We ran r2SCAN on a Ga atom (bonded to 4 O; 3.65 Å from the defect) at interstitial H (charge -1; as a hydroxyl; nearest metals Ga at 2.3 Å, Zn at 2.4 Å, Zn at 2.5 Å, Zn at 2.6 Å and In at 2.6 Å) in melt-quenched amorphous InGaZnO4 (quench rate 3 K/ps) (remark: such values missed their lab check; a learned potential made the glass; it may ionize in a larger cell; metals trap two of the electrons, and in HSE06 such forms are almost never as stable as charge +1) and found that its ⁷¹Ga C_Q is 10.9 MHz and its electric-field-gradient (EFG) asymmetry η is 0.70. We ran HSE06-D3(BJ)//r2SCAN+rVV10 on the etch step (*CH2)SiF(CH3)2 + HF(g) + H2O(g) → *CH3 + H2O(g) + SiF2(CH3)2(g) (HF breaking the last Si-C back bond, with H2O as the proton's relay) on single-silanol-terminated (101) surface of α-cristobalite SiO2 with a hydroxyl density of 4.9 nm⁻² (1.63 nm² surface cell) and found that its calculated HOMO–LUMO gap of the thin slab before the step, including surface states is 7.31 eV, its slab valence band maximum (VBM) including surface states, relative to vacuum, before reaction is -8.32 eV, its pre-reaction lowest unoccupied energy level of the slab with respect to vacuum is -1.01 eV, its calculated thin-slab band gap including surface states at the transition state is 6.56 eV, its calculated E_g (thin slab with surface states, after the step, any gaseous product desorbed) is 7.49 eV and its highest occupied orbital energy ε_HOMO of the slab relative to E_vac (post-step, any volatile product removed) is -8.80 eV. We ran r2SCAN+rVV10 on a free-standing (010) slab of polar orthorhombic (Pca21) Hf0.5Zr0.5O2 with 6 cation layers (polar axis c, Hf and Zr in alternate planes, 2×1 cell, bare, doped with 1 La for Hf and 1 interstitial H per 53 Å² cell, dopants in the second cation layer) (remark: this method missed its lab check; the doped film is only metastable with the dopants in the middle; includes a lasting rearrangement of the host with the dopants in the middle) and found that its segregation energy E_seg relative to the centre of the film (negative if favourable) is -0.469 eV per La. We ran r2SCAN+rVV10 on a surface Mo atom (bonded to H, 2 O and 10 Mo; 1.1 Å below the adsorbate-free surface's top heavy atom) beside reacted SiH2(NHtBu)2 (split into C8H21N2Si (on O) and H (on Mo)) on 0.5 ML O(3-fold hollow)/Mo(110)-(2×1) (areal coverage of 0.55 per square nanometer) (remark: other products may be lower) and found that its Mo–H bond length is 2.04 Å, its Mo-O bond length (min) is 2.08 Å, its maximum Mo–O bond length is 2.11 Å, its d_min(Mo–Mo) is 2.63 Å and its maximum Mo–Mo bond length is 3.21 Å. When vanadium (V, which isn't a vacancy) on Al's site in wurtzite AlN (space group P63mc) (charge 0, spin 1, about C3v symmetry, nucleus: N with 3 Al at 1.88 Å and 1 V at 2.01 Å, 2.01 Å from the atom with the most spin) is calculated with PBEsol on HSE06 geometries, the isotropic hyperfine parameter A_iso of ¹⁴N is -3.11 MHz, the ¹⁴N dipolar HFCC A_dip (A∥ = A_iso + 2A_dip) is -0.49 MHz, the quadrupolar coupling constant C_Q for nitrogen-14 is 0.12 MHz and the integrated spin magnetization in the atom's Voronoi volume is 0.035 electrons. We ran TASK on r2SCAN geometries on MgZnO2(Pmc21):Hf_Zn 12.5%, 2.6×10²¹ cm⁻³ (ordered alloy, periodically repeated neutral dopants, lattice constants fixed at the undoped r2SCAN values, no SOC) (remark: not checked against measurements; the host is distorted throughout the cell; one dopant per cell can't show mixed charge states) and found that its number of free charge carriers in the host bands per impurity atom is 0.00. We ran r2SCAN ΔSCF on r2SCAN+rVV10 geometries on a C atom (in C9H15Pt; bonded to 3 C and Pt) of the adsorbed product of the step Pt(MeCp)Me3 → C9H15Pt* + H* (Pt(MeCp)Me3 dissociates at a C-H bond of the ring's methyl) on Pt(111), with a quarter layer of O in fcc hollows (2×2) (coverage 0.94 per nm²) (remark: its lab check passed, but had no case like this; the program warned about the relaxation's electronic state; the product may have lower forms) and found that its C 1s binding energy (referenced to the Fermi level, calibrated to one measured line) is 284.44 eV. When the reaction SiH4* → SiH3* + H* on Si-terminated CoSi2(111) precovered with 4.0 (Cp) per nm² (1.49 nm² cell) is calculated with optB88-vdW//rev-vdW-DF2 (remark: the same calculation in rev-vdW-DF2 missed its lab check on clean surfaces' barriers; the layer has a lower arrangement that the search missed; the barrier may be too high, as the path starts above the reactants' lowest state; the saddle has no imaginary mode on a rigid slab; the layer rearranges into a higher form than its reference, and a lower one may exist; DFT didn't follow the whole path), the activation energy from the adsorbed reactant is 0.48 eV and the energy of the activated complex relative to the reactant in the gas phase is 0.13 eV. We ran r2SCAN on an In-site vacancy near the interface of HfO2 atop In-terminated InAs(001) (1.0 Å into the InAs from interface 2, the lower cation-terminated (001) face of InAs against HfO2, at a site bonded to 2 As + 2 O, Fermi level at the VBM of InAs, against tetragonal In) (remark: one site in one model; includes a wider rearrangement of the stack; not checked against measurements) and found that its ΔE_f, charge state -2 is 4.11 eV and its ΔE_f, charge state -3 is 4.45 eV. We ran r2SCAN on Pd on the Al site (PdAl) in normal spinel MgAl2O4 (remark: the spin is unsure) and found that its unpaired-electron count n_unp at a net charge of +1 is 0.0, its unpaired-electron count n_unp at a net charge of 0 is 1, its unpaired-electron count n_unp at a net charge of -1 is 2, its unpaired-electron count n_unp at a net charge of -2 is 1, its unpaired-electron count n_unp at a net charge of -3 is 0.0 and its m_loc(Pd), q = 0, PAW-sphere projection is 0.59 Bohr magnetons. When the aqueous oxidation of the Si-H bond of Si(CH3)3-H (a cluster model of hydrogen-rich SiC or SiCO) by HO2⁻ (microsolvated by 3 additional waters, etchant at 1 mol L⁻¹, alternative to the lowest-energy path found, oxidation in a single step) is calculated with ωB97M-V/C-PCM//B3LYP-D4 (remark: this method missed its lab check), the activation free energy at 25 °C (largest rise from the reactants or any earlier minimum) is 110.5 kJ/mol. When SiCl4* → SiCl3* + Cl* on CsCl-type RuSi(110), Ru/Si termination, 16.5 Ru per nm² precoverage (surface cell area 0.97 nm²) is calculated with RPBE//rev-vdW-DF2 (remark: the program warned about an electronic state; the saddle is mainly another motion than the bond's breaking; DFT didn't follow the whole path; further bonds break past the saddle), the energy of the activated complex relative to the reactant in the gas phase is 0.57 eV. We ran ωB97M-V/C-PCM//B3LYP-D4 on the aqueous cleavage of the Si-O bond of Si(OH)F2-OSiH3 (a cluster model of SiO2) by HF (no further explicit waters, etchant at 1 mol/L, associative path) (remark: this method missed its lab check; in ωB97M-V/SMD it lies below a neighboring minimum, so is no barrier from that side) and found that its free energy of the third transition state (Si-O bond breaking) with respect to the isolated reactants at 25 °C is 18.6 kJ/mol. We ran LAK on r2SCAN geometries on an O atom (bonded to 1 In, 1 Ga and 2 Zn at 1.97 to 2.16 Å) in amorphous In-Ga-Zn oxide (In:Ga:Zn = 1:3:6) (defect-free, quenched sample 5) (remark: such values missed their lab check; a learned potential made the glass) and found that its NQCC C_Q for ¹⁷O is 3.93 MHz. We ran binary-encounter-Bethe (BEB) theory on G0W0 levels//ωB97X-D3(BJ) on gaseous CHF2 (name: difluoromethyl radical) (remark: this method missed its lab check) and found that its peak value of the total electron ionisation cross-section Q_ion is 4.46 Å². When a pair made of Ca on the Y site and a vacancy on the O sublattice (CaY–VO) in cubic Y2O3 (most favourable atomic arrangement for each defect charge) is calculated with DD-r2SCAN (remark: not checked against measurements), the (+1/0) donor level above the valence band is 4.08 eV, the dε(+1/0)/dP, referenced to the VBM is -7 meV/GPa and the ∂(E_CBM − ε(+1/0))/∂P is 36 meV/GPa. When a free-standing (010) film of 6 cation layers cut from polar orthorhombic (Pca21) HfO2 (polar axis c, 1×2 cell, bare) is calculated with PBEsol on r2SCAN+rVV10 geometries (remark: not checked against measurements; it may have no barrier to the lower form; only metastable), the specific surface energy (mean of both faces) is 1.92 J/m2, the energy difference E − E_m (m: bulk monoclinic P21/c phase) is 584.4 meV per cation and the abs(E_vac(top face) − E_vac(bottom face)) is 0.00 eV. We ran PBEsol + harmonic transition-state theory on rescaled r2SCAN geometries and vibrations on interstitial F (F_i) diffusion in hexagonal Ti2AlN (space group P6_3/mmc) (slowest direction, parallel to [001]) (remark: not checked against measurements; one saddle of the network is mostly a move of host atoms, with an assumed prefactor) and found that its log₁₀[D(100 °C)/(m² s⁻¹)] is -77.1, its log₁₀[D(400 °C)/(m² s⁻¹)] is -45.0, its log₁₀[D(800 °C)/(m² s⁻¹)] is -30.2, its Arrhenius activation energy E_a of diffusion at 400 °C is 5.33 eV and its common logarithm of the diffusion frequency factor D₀ in m²/s at 400 °C is -5.1. When cation-codoped polar orthorhombic HfO2 containing Sc (9.38% of cation sites) and V (9.38% of cation sites) (unstressed, one Hf26Sc3V3O64 SQS, uniform polarization inversion, polar → tetragonal → reversed polar) is calculated with HSE06 on r2SCAN+rVV10 geometries (remark: not checked against measurements; the tetragonal structure is distorted), the activation barrier for ferroelectric switching is 49.0 meV per formula unit. When a Ga atom (bonded to 5 O; 3.90 Å from the defect) at an O vacancy (charge +2; the missing O was bonded to 3 Ga; nearest metals Ga at 2.7 Å, Ga at 2.7 Å, Ga at 3.3 Å, Zn at 3.3 Å and Ga at 3.3 Å) in non-crystalline Ga-Zn oxide of metal composition Ga:Zn = 2:1 is calculated with HSE06 on r2SCAN geometries (remark: such values missed their lab check; a learned potential made the glass), the ⁷¹Ga C_Q is 4.6 MHz. When the reaction HBr(g) → HBr(surface, split or whole) on initially bare β-Si3N4(10-10), after adsorbing 3.0 HBr per nm² (1.32 nm² cell) is calculated with HSE06//r2SCAN+rVV10 (remark: not checked against measurements; a rebuilt layer, which a real surface needn't reach), the average reaction energy from zero to this coverage is -4.04 eV and the mean ΔE_rxn from 2.3 nm⁻² up to this coverage is -3.56 eV. When a pair made of antisite C on the Si sublattice and a vacancy on the Si sublattice (CSi–VSi) in zincblende SiC (3C polytype, charge -1, Cs symmetry, atom: the defect's C, with 4 C as neighbours) is calculated with r2SCAN, the Einstein wavenumber ν̃_E in the stiffest direction with the remaining atoms held fixed is 773 cm⁻¹, the single-atom vibrational frequency along the axis of intermediate stiffness with all other atoms frozen is 684 cm⁻¹ and the single-atom vibrational frequency in the softest direction with all other atoms frozen is 625 cm⁻¹. We ran LAK ΔSCF on r2SCAN geometries on an Al atom (bonded to 1 O at 1.85 Å and 6 Ti at 2.73 to 2.85 Å; bonded to the added O; 0.3 Å into the electrode from the electrode's outer plane) at interstitial O (1.2 Å outside the electrode's outer plane) in a stack of amorphous HfO2 sandwiched between Ti3AlC(001) electrodes (remark: atoms' shifts narrowly missed their lab check; one small model of the interface; includes a wider rearrangement of the stack; the stack's own moments are left out) and found that its Al 2p BE (vs. E_F, calibrated to one measured line) is 72.22 eV. When the anatase polymorph of TiO2 doped substitutionally with 1 Gd (for Ti) and interstitially with 1 H per 16 formula units (space group P1, fully optimized lattice, most stable atomic arrangement found, axes referred to ideal anatase with a ≤ b) is calculated with LDA (remark: not checked against measurements), the lattice parameter a is 3.758 Å, the unit-cell edge length b is 3.758 Å, the cell length c is 9.690 Å, the V per formula unit is 34.21 Å³ and the largest absolute difference between a cell angle and 90° is 0.4 degrees.